Sc4ZrZn5 [No. 123]
functional: PBEsol
remark: without LO-TO splitting
highest phonon wavenumber at q = 0 (without LO–TO splitting): 218 cm⁻¹

Fe5PtPdNi [No. 38], under biaxial strain of +0.5% in the (001) plane
functional: PBEsol
unit-cell parameter a: 3.681 Å
b-axis length: 7.433 Å
length of lattice vector c: 7.167 Å
crystallographic density Dx: 10.83 g cm⁻³
mean nearest-neighbor separation: 2.559 Å
shortest Pt–neighbor distance in the first coordination shell: 2.553 Å

COS (carbonyl sulfide) [No. 160], under biaxial strain of -1% in the (10-10) plane
functional: LDA
strain energy: 0.648 meV atom⁻¹
direction-averaged in-plane stress σip (positive for tension): -0.391 GPa

Re3Ir [No. 221], under biaxial strain of -2% in the (001) plane
functional: PBEsol
calculated band gap Eg: 0.0 eV

Pb4SSe2Te [No. 10]
functional: HSE06
calculated band gap Eg: 0.6 eV

V2TaC2 [C2/c], on the lattice of Zr2TaC2
functional: r2SCAN
net magnetic moment μ: 0.2 Bohr magnetons per atom

TiNiPt2AlGa [No. 25], Pmm2-ordered, unlike-pair fraction 50%
functional: optPBE-vdW
density of states within about 0.4 eV of the Fermi energy: 0.668 states/eV per atom

Li2InBiCl6 [R-3]
functional: MACE-MPA-0 (machine-learned potential)
remark: without LO-TO splitting
highest phonon wavenumber at q = 0 (without LO–TO splitting): 283 cm⁻¹

Y3MnAl3Ga2 [No. 189]
functional: MACE-MPA-0 (machine-learned potential)
cell volume per atom: 20 A^3/atom

AlSe2 [No. 194]
functional: SevenNet-0 (machine-learned potential)
remark: doubtful: it includes the strain energy of another functional's geometry
relative energy vs. the P1 polymorph: 90.57 meV atom⁻¹

Hf3Ti2Se9Te [No. 156], under uniaxial strain of -1.5% in the [11-20] direction
functional: rev-vdW-DF2
strain energy: 1.782 meV atom⁻¹
axial stress under uniaxial loading (tensile positive): -1.526 GPa

AgCuMgSiS4 [No. 82]
functional: PET-OMAD-S+D3(BJ) (machine-learned potential)
single-crystal elastic constant C44: 31.23 GPa
VRH Poisson's ratio: 0.386
vL (polycrystal): 5.294 km/s
transverse elastic wave velocity in the polycrystal: 2.284 km/s
Debye temperature ΘD from the average sound velocity: 288.1 K